DFT results

Q: What does r2SCAN give for zinc blende AlN with Ca on 12.5% of the cation sites and compensating vacancies on 4.17% of the N sites (stress-free, one quasi-random Al42Ca6N46 cell) (remark: not checked against measurements)?
A: The lattice constant a is 4.473 Å.

Task: estimate the PBEsol result for rock salt Zn0.67Mg0.33O with S on 4.17% of the anion sites (stress-free, one quasi-random Zn32Mg16O46S2 cell) (remark: not checked against measurements).
Answer: lattice constant a 4.288 Å

Q: What does r2SCAN give for sphalerite-structure BeO:Zn (50 at.% of cations) (stress-free, one quasi-random Be24Zn24O48 cell) (remark: not checked against measurements)?
A: The lattice constant a is 4.173 Å.

Q: What does PBEsol give for (Sr, Hf) co-doped layered hexagonal GaN with 8.33% Sr and 8.33% Hf on the cation sites, layers held flat (stress-free, one quasi-random Ga40Sr4Hf4N48 cell) (remark: not checked against measurements)?
A: The lattice constant a is 3.425 Å and the lattice constant c is 4.727 Å.